Computed values

zinc-blende ZnSe (F-43m), (110) surface, 12.0 Å film / GGA-PBEsol / surface energy σ 0.4 J/m^2 [experiment: surface energy = 0.6 J/m² ((110) face, fracture energy, fracture experiments)]
ordered AlP0.25As0.75 (Amm2, orthorhombic) / LDA / mh* (harmonic average over directions) 0.260 m_e / modulus of rigidity (Hill average) 44.41 GPa / VRH Young's modulus 111.9 GPa / ω_max(Γ) of the simulation cell 407.8 cm-1 / Voigt-Reuss-Hill Poisson ratio ν_VRH 0.260 / empirically estimated Vickers hardness 6.705 GPa
beta-Ge3N4 (0001) (P6_3/m, hexagonal), 6.2 Å thick / GGA-PBE (remark: doubtful: it includes the strain energy of another functional's geometry) / surface energy σ 1.9 J/m^2
Au2InGa2 (P6_3/mmc, hexagonal), Cd_In center, 1 out of 6 / GGA-PBE / density of states N(E) averaged over approximately EF ± 0.4 eV 0.369 states/eV per atom